DFT results

Formula	Symmetry	System	Theory	Result
AuScO2	R-3m	temperature: 300	r2SCAN meta-GGA	lattice thermal conductivity along the c axis at 300 K (BTE, r2SCAN) 22.04 W/(m·K)
intermetallic Co7Ni8Ga	#123	-	DFT (PBEsol)	phonon-limited resistivity along the most conductive direction at 300 K 3.49 micro-ohm cm; mean spin polarization of the phonon-limited electrical conductivity 92 %; magnitude of the average transport spin polarization (electron–phonon scattering only) 92 %; maximum current spin polarization in any direction (electron–phonon scattering only) 93 %